Within r²SCAN+rVV10, Si-C-N glass (36 at.% C and 14 at.% N, balance Si, ρ = 2.302 g/cm³) (remark: a learned potential made the glass) is found to have a harmonic vibrational heat capacity per unit mass at 100 K of 0.191 J/(g K), a harmonic vibrational heat capacity per unit mass at 150 K of 0.367 J/(g K), a harmonic vibrational heat capacity per unit mass at 200 K of 0.526 J/(g K), a harmonic vibrational heat capacity per unit mass at 250 K of 0.658 J/(g K), a harmonic vibrational heat capacity per unit mass at 300 K of 0.764 J/(g K) and a harmonic vibrational heat capacity per unit mass at 400 K of 0.913 J/(g K).

Within r²SCAN+rVV10, amorphous 67.1ZrO₂·17.3HfO₂·8.1Sc₂O₃·7.5Ta₂O₅ (remark: a learned potential made the glass) is found to have a harmonic vibrational heat capacity per unit mass at 500 K of 0.471 J/(g K) and a harmonic vibrational heat capacity per unit mass at 600 K of 0.487 J/(g K).

Se0.72Ge0.2In0.08 glass was studied in r²SCAN+rVV10 (remark: a learned potential made the glass), where its harmonic vibrational heat capacity per unit mass at 500 K equals 0.303 J/(g K) and its harmonic vibrational heat capacity per unit mass at 600 K equals 0.305 J/(g K).

carbon-hydrogen glass (67 at.% C and 33 at.% H, ρ = 2.518 g/cm³) was studied in r²SCAN+rVV10 (remark: a learned potential made the glass; the glass is under strong stress), where its harmonic vibrational heat capacity per unit mass at 500 K equals 1.46 J/(g K) and its harmonic vibrational heat capacity per unit mass at 600 K equals 1.71 J/(g K).

Ti0.3Ga0.29Ge0.21Si0.2O1.86 glass was studied in r²SCAN+rVV10 (remark: a learned potential made the glass), where its harmonic vibrational heat capacity per unit mass at 100 K equals 0.232 J/(g K), its harmonic vibrational heat capacity per unit mass at 150 K equals 0.351 J/(g K), its harmonic vibrational heat capacity per unit mass at 200 K equals 0.446 J/(g K), its harmonic vibrational heat capacity per unit mass at 250 K equals 0.521 J/(g K), its harmonic vibrational heat capacity per unit mass at 300 K equals 0.580 J/(g K) and its harmonic vibrational heat capacity per unit mass at 400 K equals 0.661 J/(g K).

glassy Co0.66Fe0.22B0.12 was studied in DFT (r2SCAN) (remark: a learned potential made the glass), where its harmonic vibrational heat capacity per unit mass at 100 K equals 0.234 J/(g K), its harmonic vibrational heat capacity per unit mass at 150 K equals 0.323 J/(g K), its harmonic vibrational heat capacity per unit mass at 200 K equals 0.373 J/(g K), its harmonic vibrational heat capacity per unit mass at 250 K equals 0.402 J/(g K), its harmonic vibrational heat capacity per unit mass at 300 K equals 0.421 J/(g K) and its harmonic vibrational heat capacity per unit mass at 400 K equals 0.443 J/(g K).

Within r²SCAN+rVV10, La0.57Ta0.37Ba0.06O1.84 glass (remark: a learned potential made the glass) is found to have a harmonic vibrational heat capacity per unit mass at 500 K of 0.351 J/(g K) and a harmonic vibrational heat capacity per unit mass at 600 K of 0.361 J/(g K).

Within r²SCAN+rVV10, hafnium scandium zirconium oxynitride glass (Hf0.64Sc0.28Zr0.08O1.307N0.369) (remark: a learned potential made the glass) is found to have a harmonic vibrational heat capacity per unit mass at 100 K of 0.130 J/(g K), a harmonic vibrational heat capacity per unit mass at 150 K of 0.196 J/(g K), a harmonic vibrational heat capacity per unit mass at 200 K of 0.249 J/(g K), a harmonic vibrational heat capacity per unit mass at 250 K of 0.288 J/(g K), a harmonic vibrational heat capacity per unit mass at 300 K of 0.316 J/(g K) and a harmonic vibrational heat capacity per unit mass at 400 K of 0.352 J/(g K).

Within r²SCAN+rVV10, Si0.56La0.35Sr0.09O1.74 glass (remark: a learned potential made the glass) is found to have a harmonic vibrational heat capacity per unit mass at 100 K of 0.209 J/(g K), a harmonic vibrational heat capacity per unit mass at 150 K of 0.300 J/(g K), a harmonic vibrational heat capacity per unit mass at 200 K of 0.370 J/(g K), a harmonic vibrational heat capacity per unit mass at 250 K of 0.425 J/(g K), a harmonic vibrational heat capacity per unit mass at 300 K of 0.470 J/(g K) and a harmonic vibrational heat capacity per unit mass at 400 K of 0.533 J/(g K).

silicon aluminum oxynitride glass (Si0.6Al0.4O1.075N0.483) was studied in r²SCAN+rVV10 (remark: a learned potential made the glass), where its harmonic vibrational heat capacity per unit mass at 500 K equals 0.982 J/(g K) and its harmonic vibrational heat capacity per unit mass at 600 K equals 1.05 J/(g K).

Within r²SCAN+rVV10, amorphous As30S70 (remark: a learned potential made the glass) is found to have a harmonic vibrational heat capacity per unit mass at 500 K of 0.532 J/(g K) and a harmonic vibrational heat capacity per unit mass at 600 K of 0.538 J/(g K).

Within r²SCAN+rVV10, silicon boron lanthanum oxynitride glass (Si0.68B0.17La0.15O0.566N0.849) (remark: a learned potential made the glass) is found to have a harmonic vibrational heat capacity per unit mass at 100 K of 0.184 J/(g K), a harmonic vibrational heat capacity per unit mass at 150 K of 0.298 J/(g K), a harmonic vibrational heat capacity per unit mass at 200 K of 0.400 J/(g K), a harmonic vibrational heat capacity per unit mass at 250 K of 0.488 J/(g K), a harmonic vibrational heat capacity per unit mass at 300 K of 0.563 J/(g K) and a harmonic vibrational heat capacity per unit mass at 400 K of 0.675 J/(g K).

Al0.47Hf0.36La0.17O1.68 glass was studied in r²SCAN+rVV10 (remark: a learned potential made the glass), where its harmonic vibrational heat capacity per unit mass at 100 K equals 0.148 J/(g K), its harmonic vibrational heat capacity per unit mass at 150 K equals 0.225 J/(g K), its harmonic vibrational heat capacity per unit mass at 200 K equals 0.290 J/(g K), its harmonic vibrational heat capacity per unit mass at 250 K equals 0.340 J/(g K), its harmonic vibrational heat capacity per unit mass at 300 K equals 0.378 J/(g K) and its harmonic vibrational heat capacity per unit mass at 400 K equals 0.428 J/(g K).

Within DFT (r2SCAN), glassy Co0.6Fe0.19B0.16Si0.05 (remark: a learned potential made the glass) is found to have a harmonic vibrational heat capacity per unit mass at 100 K of 0.228 J/(g K), a harmonic vibrational heat capacity per unit mass at 150 K of 0.325 J/(g K), a harmonic vibrational heat capacity per unit mass at 200 K of 0.382 J/(g K), a harmonic vibrational heat capacity per unit mass at 250 K of 0.418 J/(g K), a harmonic vibrational heat capacity per unit mass at 300 K of 0.441 J/(g K) and a harmonic vibrational heat capacity per unit mass at 400 K of 0.467 J/(g K).

Ge0.37S0.33As0.3 glass was studied in r²SCAN+rVV10 (remark: a learned potential made the glass), where its harmonic vibrational heat capacity per unit mass at 100 K equals 0.245 J/(g K), its harmonic vibrational heat capacity per unit mass at 150 K equals 0.313 J/(g K), its harmonic vibrational heat capacity per unit mass at 200 K equals 0.350 J/(g K), its harmonic vibrational heat capacity per unit mass at 250 K equals 0.371 J/(g K), its harmonic vibrational heat capacity per unit mass at 300 K equals 0.383 J/(g K) and its harmonic vibrational heat capacity per unit mass at 400 K equals 0.397 J/(g K).

Within DFT (r2SCAN), glassy Co0.77Si0.13P0.1 (remark: a learned potential made the glass) is found to have a harmonic vibrational heat capacity per unit mass at 500 K of 0.460 J/(g K) and a harmonic vibrational heat capacity per unit mass at 600 K of 0.466 J/(g K).

Within r²SCAN+rVV10, Zn0.32Al0.31In0.28Sn0.09O1.38 glass (remark: a learned potential made the glass) is found to have a harmonic vibrational heat capacity per unit mass at 500 K of 0.558 J/(g K) and a harmonic vibrational heat capacity per unit mass at 600 K of 0.578 J/(g K).

Nb0.62Ti0.2W0.11Si0.07O2.42 glass was studied in r²SCAN+rVV10 (remark: a learned potential made the glass; the cells have voids), where its harmonic vibrational heat capacity per unit mass at 500 K equals 0.580 J/(g K) and its harmonic vibrational heat capacity per unit mass at 600 K equals 0.603 J/(g K).

Within r²SCAN+rVV10, amorphous Zn69W19Ge12 oxide (remark: a learned potential made the glass) is found to have a harmonic vibrational heat capacity per unit mass at 500 K of 0.493 J/(g K) and a harmonic vibrational heat capacity per unit mass at 600 K of 0.509 J/(g K).

amorphous Hf56La37Si7 oxide was studied in r²SCAN+rVV10 (remark: a learned potential made the glass), where its harmonic vibrational heat capacity per unit mass at 500 K equals 0.347 J/(g K) and its harmonic vibrational heat capacity per unit mass at 600 K equals 0.358 J/(g K).

Within r²SCAN+rVV10, hafnium lanthanum oxynitride glass (Hf0.7La0.3O1.105N0.497) (remark: a learned potential made the glass) is found to have a harmonic vibrational heat capacity per unit mass at 500 K of 0.307 J/(g K) and a harmonic vibrational heat capacity per unit mass at 600 K of 0.316 J/(g K).

Within DFT (r2SCAN), glassy Fe0.59B0.24Ni0.17 (remark: a learned potential made the glass) is found to have a harmonic vibrational heat capacity per unit mass at 500 K of 0.513 J/(g K) and a harmonic vibrational heat capacity per unit mass at 600 K of 0.523 J/(g K).

glassy Fe0.63P0.18Si0.14B0.05 was studied in DFT (r2SCAN) (remark: a learned potential made the glass), where its harmonic vibrational heat capacity per unit mass at 100 K equals 0.246 J/(g K), its harmonic vibrational heat capacity per unit mass at 150 K equals 0.354 J/(g K), its harmonic vibrational heat capacity per unit mass at 200 K equals 0.418 J/(g K), its harmonic vibrational heat capacity per unit mass at 250 K equals 0.457 J/(g K), its harmonic vibrational heat capacity per unit mass at 300 K equals 0.482 J/(g K) and its harmonic vibrational heat capacity per unit mass at 400 K equals 0.510 J/(g K).

Within r²SCAN+rVV10, In0.5Ge0.3Si0.2O1.75 glass (remark: a learned potential made the glass) is found to have a harmonic vibrational heat capacity per unit mass at 100 K of 0.188 J/(g K), a harmonic vibrational heat capacity per unit mass at 150 K of 0.275 J/(g K), a harmonic vibrational heat capacity per unit mass at 200 K of 0.343 J/(g K), a harmonic vibrational heat capacity per unit mass at 250 K of 0.395 J/(g K), a harmonic vibrational heat capacity per unit mass at 300 K of 0.436 J/(g K) and a harmonic vibrational heat capacity per unit mass at 400 K of 0.492 J/(g K).

Ni0.55N0.31Si0.14 glass was studied in DFT (r2SCAN) (remark: a learned potential made the glass), where its harmonic vibrational heat capacity per unit mass at 100 K equals 0.233 J/(g K), its harmonic vibrational heat capacity per unit mass at 150 K equals 0.330 J/(g K), its harmonic vibrational heat capacity per unit mass at 200 K equals 0.398 J/(g K), its harmonic vibrational heat capacity per unit mass at 250 K equals 0.447 J/(g K), its harmonic vibrational heat capacity per unit mass at 300 K equals 0.482 J/(g K) and its harmonic vibrational heat capacity per unit mass at 400 K equals 0.528 J/(g K).

Within r²SCAN+rVV10, Sn0.64Ga0.27Zn0.09O1.78 glass (remark: a learned potential made the glass) is found to have a harmonic vibrational heat capacity per unit mass at 100 K of 0.167 J/(g K), a harmonic vibrational heat capacity per unit mass at 150 K of 0.251 J/(g K), a harmonic vibrational heat capacity per unit mass at 200 K of 0.317 J/(g K), a harmonic vibrational heat capacity per unit mass at 250 K of 0.367 J/(g K), a harmonic vibrational heat capacity per unit mass at 300 K of 0.404 J/(g K) and a harmonic vibrational heat capacity per unit mass at 400 K of 0.451 J/(g K).

Se0.73Ge0.16As0.11 glass was studied in r²SCAN+rVV10 (remark: a learned potential made the glass), where its harmonic vibrational heat capacity per unit mass at 100 K equals 0.220 J/(g K), its harmonic vibrational heat capacity per unit mass at 150 K equals 0.264 J/(g K), its harmonic vibrational heat capacity per unit mass at 200 K equals 0.286 J/(g K), its harmonic vibrational heat capacity per unit mass at 250 K equals 0.297 J/(g K), its harmonic vibrational heat capacity per unit mass at 300 K equals 0.304 J/(g K) and its harmonic vibrational heat capacity per unit mass at 400 K equals 0.312 J/(g K).

Within r²SCAN+rVV10, amorphous Ta47Lu27Hf26 oxide (remark: a learned potential made the glass) is found to have a harmonic vibrational heat capacity per unit mass at 100 K of 0.122 J/(g K), a harmonic vibrational heat capacity per unit mass at 150 K of 0.177 J/(g K), a harmonic vibrational heat capacity per unit mass at 200 K of 0.219 J/(g K), a harmonic vibrational heat capacity per unit mass at 250 K of 0.251 J/(g K), a harmonic vibrational heat capacity per unit mass at 300 K of 0.275 J/(g K) and a harmonic vibrational heat capacity per unit mass at 400 K of 0.306 J/(g K).

Hf0.58Si0.29Ti0.13Ox glass was studied in r²SCAN+rVV10 (remark: a learned potential made the glass), where its harmonic vibrational heat capacity per unit mass at 500 K equals 0.428 J/(g K) and its harmonic vibrational heat capacity per unit mass at 600 K equals 0.447 J/(g K).

Within DFT (r2SCAN), glassy Ni0.61Si0.23Mg0.16 (remark: a learned potential made the glass) is found to have a harmonic vibrational heat capacity per unit mass at 500 K of 0.518 J/(g K) and a harmonic vibrational heat capacity per unit mass at 600 K of 0.525 J/(g K).

Al0.52Lu0.21Hf0.18Si0.09O1.64 glass was studied in r²SCAN+rVV10 (remark: a learned potential made the glass), where its harmonic vibrational heat capacity per unit mass at 500 K equals 0.506 J/(g K) and its harmonic vibrational heat capacity per unit mass at 600 K equals 0.528 J/(g K).

Within r²SCAN+rVV10, Si0.62Sr0.32Al0.06O1.65 glass (remark: a learned potential made the glass) is found to have a harmonic vibrational heat capacity per unit mass at 500 K of 0.740 J/(g K) and a harmonic vibrational heat capacity per unit mass at 600 K of 0.779 J/(g K).